DFT results

GGA-PBEsol gives V₂Au₃N (P-3m1, #164) a density ρ of 14.33 g/cm3, an E_compound − E_competing phases of 6 meV/atom and a N(EF) of 0.53 per eV per atom. r2SCAN+rVV10 gives Ba₄Bi₂O (I4mm, #107) an atomic volume of 37.1 Å³/atom. r2SCANh gives Zn10Si9As14P2Te4 (C2) an E_form of -0.31 eV/atom. HSE06 gives Zr₁₀Co₅Ir₄CuSn₂Bi₈ (P-4, #81) a computed smallest valence-to-conduction band separation at the same k-point of 1.23 eV.